DFT results

Task: estimate the r²SCAN result for Al2TiN3 (P-3m1).
Answer: cell volume per atom 8.7 Å³/atom

Task: estimate the r²SCAN result for Rb2AsS3 (C2/m).
Answer: rigidity modulus 7 GPa and elastic modulus 18 GPa

Task: estimate the r²SCAN result for G-phase Sc6Co16Si7.
Answer: maximum local magnetic moment 1.24 μB, saturation magnetisation μ_0M_s 0.00 T, absolute DOS spin polarization at EF 0.00 % and energy advantage of parallel spin alignment over the best alternative arrangement -17 meV per magnetic atom

Q: What does r²SCAN+rVV10 give for MnFe2B4 (Immm)?
A: The B0 is 238 GPa.

Q: What does HSE06 give for chalcopyrite-type zinc tin diphosphide?
A: The calculated direct band gap is 1.73 eV.
Experiment gives it a band gap of 1.45 eV (chalcopyrite, 300 K, direct, undoped).

Task: estimate the r²SCAN result for ordered Zr0.5Ti1.5As (I4mm).
Answer: cell volume per atom 16.9 Å³/atom

Task: estimate the r²SCAN result for Ba2Ru3O10 (C2/m).
Answer: calculated density 5.74 g/cc, decomposition energy (negative if stable) 61 meV atom⁻¹ and cohesive energy Ec 5.09 eV atom⁻¹

Task: estimate the r²SCAN+rVV10 result for cubic perovskite barium metastannate.
Answer: B0 164 GPa
Experiment gives it a bulk modulus of 146 GPa (cubic, ceramic).